First-principles data

According to r2SCAN+rVV10 with HSE06 band edges, a germanium dopant on a selenium site (Ge_Se) in 2H-WSe2 has a ZPL energy for electron capture by the 0 charge state of 1.03 eV, a lattice relaxation energy for electron capture by the 0 charge state of 0.32 eV, an average vibrational quantum for electron capture by a centre of charge 0 of 21 meV, a Huang–Rhys factor S (lower bound, electron capture, q = 0) of 15.0, a classical energy barrier to non-radiative electron capture by the defect in charge state 0 of 0.40 eV and an emission linewidth at 300 K for electron capture by the 0 charge state of 0.31 eV.
According to HSE, a cobalt dopant on a tungsten site (Co_W) in 2H-WS2 (remark: this method missed its lab check on levels) has a zero-phonon line for hole capture in charge state -2 of 1.03 eV, a relaxation energy for hole capture in charge state -2 of 0.04 eV, a luminescence band maximum for radiative capture of a hole by the defect with charge -2 of 0.99 eV and an emission FWHM at 300 K for hole capture in charge state -2 of 0.10 eV.
At the HSE level, Na on Si's site in 3C-SiC (F-43m) shows a zero-phonon line for hole capture in charge state -1 of 1.64 eV, a relaxation energy for hole capture in charge state -1 of 0.35 eV, an average phonon energy ⟨ħω⟩ for hole trapping at a defect of charge -1 of 76 meV, a lower bound on the Huang–Rhys factor S for hole capture in charge state -1 of 4.6, a classical barrier height E_b for nonradiative h⁺ capture at q = -1 of 1.21 eV and a luminescence band maximum for radiative capture of a hole by the defect with charge -1 of 1.29 eV.
According to DD-RSH-CAM, Ru on Ga's site in wurtzite GaN (P63mc) (remark: a lower state may be missing; a charge may not be stable) has a zero-phonon line for hole capture in charge state 0 of 2.77 eV, a relaxation energy for hole capture in charge state 0 of 0.66 eV, an average phonon energy ⟨ħω⟩ for hole trapping at a defect of charge 0 of 75 meV, a lower bound on the Huang–Rhys factor S for hole capture in charge state 0 of 8.8, a classical barrier height E_b for nonradiative h⁺ capture at q = 0 of 1.68 eV and a luminescence band maximum for radiative capture of a hole by the defect with charge 0 of 2.11 eV.
At the HSE level, an aluminum dopant on a tin site (Al_Sn) in rutile SnO2 (remark: a charge may not be stable; not checked against measurements) shows a ZPL energy for electron capture by the 0 charge state of 2.11 eV, a lattice relaxation energy for electron capture by the 0 charge state of 1.19 eV, an average vibrational quantum for electron capture by a centre of charge 0 of 56 meV, a Huang–Rhys factor S (lower bound, electron capture, q = 0) of 21.2, a classical energy barrier to non-radiative electron capture by the defect in charge state 0 of 0.17 eV and a photoluminescence peak energy for radiative recombination of a conduction-band electron with the defect in charge state 0 of 0.91 eV.
According to DD-RSH-CAM, a gold dopant on a gallium site (Au_Ga) in monoclinic Ga2O3 (Wyckoff position 4i, 6-fold coordinated by O, average bond length 2.00 Å) has a ZPL energy for electron capture by the +1 charge state of 2.88 eV, a lattice relaxation energy for electron capture by the +1 charge state of 1.29 eV, an average vibrational quantum for electron capture by a centre of charge +1 of 65 meV, a Huang–Rhys factor S (lower bound, electron capture, q = +1) of 19.8, a classical energy barrier to non-radiative electron capture by the defect in charge state +1 of 0.49 eV and a photoluminescence peak energy for radiative recombination of a conduction-band electron with the defect in charge state +1 of 1.59 eV.
According to r2SCAN+rVV10 with HSE06 band edges, interstitial H in alpha-As2Te3 (C2/m) (remark: a lower state may be missing; this method missed its lab check on levels) has a ZPL energy for electron capture by the 0 charge state of 0.51 eV.
At the DD-RSH-CAM level, an arsenic dopant on an aluminum site (As_Al) in zinc-blende AlP shows a ZPL energy for electron capture by the +2 charge state of 1.38 eV, a lattice relaxation energy for electron capture by the +2 charge state of 0.28 eV, an average vibrational quantum for electron capture by a centre of charge +2 of 43 meV, a Huang–Rhys factor S (lower bound, electron capture, q = +2) of 6.5, a classical energy barrier to non-radiative electron capture by the defect in charge state +2 of 1.10 eV and a photoluminescence peak energy for radiative recombination of a conduction-band electron with the defect in charge state +2 of 1.11 eV.
At the r2SCAN with HSE06 band edges level, the copper interstitial (Cu_i) in periclase (MgO) (remark: a lower state may be missing) shows a ZPL energy for electron capture by the +2 charge state of 5.36 eV, a lattice relaxation energy for electron capture by the +2 charge state of 1.16 eV, an average vibrational quantum for electron capture by a centre of charge +2 of 80 meV, a classical energy barrier to non-radiative electron capture by the defect in charge state +2 of 3.78 eV and an emission linewidth at 300 K for electron capture by the +2 charge state of 0.75 eV.
According to DD-RSH-CAM, a rhodium dopant on a titanium site (Rh_Ti) in anatase (TiO2) has a zero-phonon line for hole capture in charge state -1 of 2.39 eV, a relaxation energy for hole capture in charge state -1 of 0.91 eV, an average phonon energy ⟨ħω⟩ for hole trapping at a defect of charge -1 of 78 meV, a lower bound on the Huang–Rhys factor S for hole capture in charge state -1 of 11.7, a classical barrier height E_b for nonradiative h⁺ capture at q = -1 of 0.60 eV and a luminescence band maximum for radiative capture of a hole by the defect with charge -1 of 1.48 eV.
According to r2SCAN with HSE06 band edges, a carbon dopant on a beryllium site (C_Be) in bromellite (BeO) has a zero-phonon line for hole capture in charge state 0 of 5.00 eV, a relaxation energy for hole capture in charge state 0 of 2.79 eV, an average phonon energy ⟨ħω⟩ for hole trapping at a defect of charge 0 of 98 meV, a lower bound on the Huang–Rhys factor S for hole capture in charge state 0 of 28.4, a classical barrier height E_b for nonradiative h⁺ capture at q = 0 of 0.44 eV and an emission FWHM at 300 K for hole capture in charge state 0 of 1.26 eV.
At the DD-RSH-CAM level, the arsenic interstitial (As_i) in fluorite CeO2 (remark: a lower state may be missing; this method missed its lab check on levels) shows a zero-phonon line for hole capture in charge state +2 of 3.32 eV, a relaxation energy for hole capture in charge state +2 of 1.01 eV, an average phonon energy ⟨ħω⟩ for hole trapping at a defect of charge +2 of 69 meV, a lower bound on the Huang–Rhys factor S for hole capture in charge state +2 of 14.6, a classical barrier height E_b for nonradiative h⁺ capture at q = +2 of 1.32 eV and a luminescence band maximum for radiative capture of a hole by the defect with charge +2 of 2.31 eV.
At the HSE level, the sodium interstitial (Na_i) in ordered PbZr0.5Ti0.5O3 (R3m, no. 160) (remark: a lower state may be missing; this method missed its lab check on levels) shows a zero-phonon line for hole capture in charge state 0 of 3.09 eV, a relaxation energy for hole capture in charge state 0 of 0.92 eV, an average phonon energy ⟨ħω⟩ for hole trapping at a defect of charge 0 of 78 meV, a classical barrier height E_b for nonradiative h⁺ capture at q = 0 of 1.28 eV, a luminescence band maximum for radiative capture of a hole by the defect with charge 0 of 2.17 eV and an emission FWHM at 300 K for hole capture in charge state 0 of 0.66 eV.
At the HSE level, sodium at a substitutional site (Na_Si) in diamond cubic Si (Fd-3m, no. 227) shows a ZPL energy for electron capture by the +1 charge state of 0.71 eV, a lattice relaxation energy for electron capture by the +1 charge state of 0.05 eV, a photoluminescence peak energy for radiative recombination of a conduction-band electron with the defect in charge state +1 of 0.65 eV and an emission linewidth at 300 K for electron capture by the +1 charge state of 0.12 eV.
At the r2SCAN with HSE06 band edges + a polaron self-interaction correction level, interstitial H in B-Ta2O5 (C2/c) (remark: a lower state may be missing; a charge may not be stable; not checked against measurements) shows a zero-phonon line for hole capture in charge state 0 of 4.20 eV, a relaxation energy for hole capture in charge state 0 of 0.66 eV, an average phonon energy ⟨ħω⟩ for hole trapping at a defect of charge 0 of 90 meV, a lower bound on the Huang–Rhys factor S for hole capture in charge state 0 of 7.4, a classical barrier height E_b for nonradiative h⁺ capture at q = 0 of 4.70 eV and an emission FWHM at 300 K for hole capture in charge state 0 of 0.59 eV.
At the DD-RSH-CAM level, H on Te's site in ZnTe (F-43m) (remark: this method missed its lab check on levels) shows a zero-phonon line for hole capture in charge state -2 of 2.33 eV, a relaxation energy for hole capture in charge state -2 of 0.57 eV, an average phonon energy ⟨ħω⟩ for hole trapping at a defect of charge -2 of 17 meV, a lower bound on the Huang–Rhys factor S for hole capture in charge state -2 of 33.3, a classical barrier height E_b for nonradiative h⁺ capture at q = -2 of 1.37 eV and a luminescence band maximum for radiative capture of a hole by the defect with charge -2 of 1.77 eV.